{"compound": "trigonal Ge2Si(10-10) slab", "space_group": "P-3m1, trigonal", "system": "3.4 Å film with H-terminated surfaces", "method": "r2SCAN", "electron affinity [eV]": 2.65}
{"compound": "orthorhombic CuAgCs2O4(010) slab", "space_group": "Amm2, orthorhombic", "system": "5.2 Å thick layer", "method": "HISS", "electron affinity [eV]": 1.16}